| Compound | Symmetry | Case | Theory | Remark | Result |
|---|---|---|---|---|---|
| TiPtS3Te | - | sheet | LDA | doubtful | N(E) within ~0.4 eV of EF 0.264 states/eV per atom |
| intermetallic AuIn2 | Fm-3m | H_i (q = 0), 24-atom cell, In-rich | optB88-vdW | doubtful: it includes the strain energy of another functional's geometry | formation energy 1.09 eV |